DFT results

Task: estimate the r2SCAN+SOC result for neutral boron in an interstitial position (B(i)) in HfCuAl5 (space group P4/mmm, #123) (28-atom simulation cell, with respect to the elemental phases).
Answer: energy of formation 1.18 eV

Q: What does optB88-vdW give for the (10-10) facet of Zr3Ir2PdAl3 (space group P-62m, #189) (slab thickness = 6.2 Å)?
A: The density of states within about 0.2 eV of the Fermi energy is 0.930 states/eV per atom.

Task: estimate the WC result for MgZnGeSi2O8 (space group Cm, #8) (remark: doubtful: it includes the strain energy of another functional's geometry).
Answer: energy of mixing ΔE_mix (reference states: Zn2GeSi2O8 and Mg2GeSi2O8, both in space group C2/m) -0.058 meV atom⁻¹

Task: estimate the DFT (r2SCAN) result for Co2Cu3Al2 (space group C2/m, #12).
Answer: calculated energy gap 0.00 eV

Q: What does DFT (r2SCAN) give for a neutral cobalt vacancy defect (Vac(Co)) in CoAgCu4 (space group P4mm, #99) (54-atom host supercell)?
A: The density of states within about 0.4 eV of the Fermi energy is 0.416 states/eV per atom, the spin polarisation near the Fermi level is -28.60 %, the net spin magnetisation per cell is 13.85 μ_B and the maximum local spin moment is 1.913 μ_B.

Q: What does r2SCAN+SOC give for CaRuGa2 (space group Pnma, #62)?
A: The cell volume per atom is 18.8 Å^3/atom.

Q: What does r2SCAN+D3(BJ) give for Nb2CSe2 (space group R-3m, #166)?
A: The cell volume per atom is 17.3 Å^3/atom.

Q: What does DFT (r2SCAN) give for silicon substituting for gallium (Si(Ga)) (4-fold site) in inverse spinel CuGa2O4 (space group Imma, #74) (1 of 8 replaced)?
A: The lattice parameter along the a axis is 5.640 angstrom, the b-axis lattice constant is 5.813 angstrom, the c is 8.603 angstrom, the mean dopant–neighbour distance over the 4 closest atoms is 1.667 angstrom and the relative change in mean atomic volume is -1.346 %.

Q: What does DFT (PBEsol) give for the (010) facet of Pb5S2SeTe2 (space group C2/m, #12) (slab thickness = 8.7 Å)?
A: The CBM depth below vacuum is 3.72 eV.

Q: What does DFT (PBEsol) give for Pd2Pt2SiGe (space group Imma, #74)?
A: The cell volume per atom is 15.2 Å^3/atom.

Task: estimate the DFT (r2SCAN) result for lanthanum substituting for yttrium (La(Y)) (next to 2 Pt, 1 S and 3 Se) in Y4PtSe2S (space group P2/m, #10) (1 of 16 replaced).
Answer: energy of substitution -0.08 eV

Task: estimate the HISS result for SiGe (space group P-4m2).
Answer: calculated maximum gap around the Fermi energy 1.194 eV and calculated HOMO-LUMO gap 1.194 eV
Experimentally, Si0.5Ge0.5 (alloy, amorphous) has an optical gap of 1.45 eV (film, hydrogenated a-Si,Ge:H, about 50 at.% Ge, glow discharge, Tauc plot).

Task: estimate the PET-MAD-S 1.6 (machine-learned potential) result for the (101) facet of BaAlSiF (space group P4/nmm, #129) (slab thickness = 11.5 Å).
Answer: specific surface energy 0.71 J/m²

Q: What does DFT (r2SCAN) give for neutral lithium in an interstitial position (Li(i)) in MnB2TiO6 (space group R-3, #148) (40-atom host supercell)?
A: The max. displacement of host atoms is 0.267 angstrom.

Task: estimate the rVV10 result for Sr2MgZn (space group R3m, #160).
Answer: density of states within about 0.4 eV of the Fermi energy 0.972 states/eV per atom

Task: estimate the DFT (PBEsol) result for ZnSiP2 (space group C2, #5).
Answer: harmonic mean of the directional hole effective masses 0.267 m_e, GH 53.68 GPa, aggregate Young's modulus Y (VRH) 135.2 GPa, Poisson's ratio (Hill) 0.259, longitudinal wave speed cL in a polycrystal 6.910 km s⁻¹ and transverse wave speed cT in a polycrystalline solid 3.941 km s⁻¹
Experimentally, ZnSiP2 (I-42d) has a hole mass of 0.4 m_e.

Q: What does DFT (r2SCAN) give for the (11-20) surface of KZrTe2 (space group R3m) (4.1 Å film) (remark: doubtful: the cell's symmetry or starting geometry may have kept it from a lower structure)?
A: The electron work function is 3.23 eV.

Q: What does DFT (r2SCAN) give for the (101) facet of IrCo4Al5 (space group P4/mmm, #123) (slab thickness = 11.2 Å)?
A: The specific surface energy is 2.60 J/m².

Q: What does DFT (PBEsol) give for Pd4In3Al (space group P4/mmm, #123)?
A: The cell volume per atom is 16.4 Å^3/atom.

Task: estimate the DFT (r2SCAN) result for V2Mn3Ru3 (space group R3m, #160) (remark: doubtful).
Answer: density of states within about 0.4 eV of the Fermi energy 0.838 states/eV per atom, spin polarisation near the Fermi level 8.16 % and maximum local spin moment 3.760 μ_B

Q: What does BEEF-vdW give for silicon substituting for aluminum (Si(Al)) (14-fold site) in ScTiNi4Al2 (space group P4/mmm, #123) (1 of 8 replaced)?
A: The density of states within about 0.4 eV of the Fermi energy is 0.676 states/eV per atom.

Q: What does DFT (PBEsol) give for the (001) facet of ReAl12 (space group Im-3, #204) (slab thickness = 7.5 Å)?
A: The specific surface energy is 1.31 J/m².

Q: What does r2SCAN+rVV10 give for Hf substituting for Zr (next to 3 Si and 4 Zn) in Zr2ZnSi (space group C2) (1 in 14)?
A: The energy of substitution is 0.18 eV.

Q: What does hybrid DFT (HSE06) give for Rb2TeCl2Br4 (space group I4/m)?
A: The cell volume per atom is 35.4 Å^3/atom.

Q: What does PET-OMat-S (machine-learned potential) give for the (10-10) facet of Rh2Co (space group P-3m1, #164) (slab thickness = 6.8 Å)?
A: The specific surface energy is 2.29 J/m².

Q: What does HSE03 give for the (110) facet of InAl5 (space group P4/mmm, #123) (slab thickness = 4.2 Å) (remark: doubtful: it includes the strain energy of another functional's geometry)?
A: The specific surface energy is 0.82 J/m².

Q: What does DFT (PBEsol) give for Mg5La6Ag (space group Cmmm, #65)?
A: The incompressibility is 39 GPa.

Q: What does DFT (PBEsol) give for the (10-10) facet of Y6MnAs2 (space group P-62m, #189) (slab thickness = 20.2 Å)?
A: The specific surface energy is 0.92 J/m².

Q: What does hybrid DFT (HSE06) give for selenium substituting for phosphorus (Se(P)) (next to 1 Al and 3 Ga) in Ga4AlP2Sb3 (space group Cm, #8) (1 of 6 replaced) (remark: doubtful)?
A: The net spin magnetisation per cell is 0.000 μ_B and the maximum local spin moment is 0.000 μ_B.

Task: estimate the PET-MAD-S 1.6 (machine-learned potential) result for Y2RuIn3 (space group P63/mmc).
Answer: ΔEf -0.51 eV/atom

Q: What does DFT (r2SCAN) give for lead substituting for rhodium (Pb(Rh)) in Nb3Rh (space group Pm-3n, #223) (1 of 8 replaced)?
A: The density of states within about 0.4 eV of the Fermi energy is 0.884 states/eV per atom.

Q: What does vdW-DF2 give for a neutral rhodium vacancy defect (Vac(Rh)) (site 2 of 3) in La2HfRh4Ge3 (space group P-4m2, #115) (30-atom host supercell)?
A: The density of states within about 0.4 eV of the Fermi energy is 0.651 states/eV per atom.